Simulation summary

[GGA-PBEsol] BaCuGeF (space group P4/nmm): total magnetic moment per atom = 0.00 Bohr magnetons per atom
[r²SCAN] CsF3 (space group Pa-3): total magnetic moment per atom = 0.00 Bohr magnetons per atom
[r2SCAN+rVV10] Y6B7F6 (space group Amm2): total magnetic moment per atom = 0.00 Bohr magnetons per atom
[r2SCAN+rVV10] Na-Pd-Sn compound Na2PdSn3 (space group P4/mmm): total magnetic moment per atom = 0.00 Bohr magnetons per atom
[r²SCAN] Sr2(CO3)(SeO3) (space group Pm): total magnetic moment per atom = 0.00 Bohr magnetons per atom
[r2SCAN+rVV10] CH3NH3SnI3 (space group Pm): total magnetic moment per atom = 0.00 Bohr magnetons per atom
[r2SCAN+rVV10] Zn2F5 (zinc fluoride) (space group Immm) (remark: the magnetic order is undecided): total magnetic moment per atom = 0.08 Bohr magnetons per atom
[r2SCAN+rVV10] InHfS3Cl (space group Pmma): total magnetic moment per atom = 0.00 Bohr magnetons per atom
[r²SCAN] CaBeF4 (space group I41/amd): total magnetic moment per atom = 0.00 Bohr magnetons per atom
[r2SCAN+rVV10] CsYSe2 (cesium yttrium selenide) (space group R-3m): total magnetic moment per atom = 0.00 Bohr magnetons per atom
[r²SCAN] MgHf2S4 (magnesium hafnium sulfide) (space group P2/m): total magnetic moment per atom = 0.00 Bohr magnetons per atom
[r²SCAN] Sr-Hg compound SrHg5 (space group P6/mmm): total magnetic moment per atom = 0.00 Bohr magnetons per atom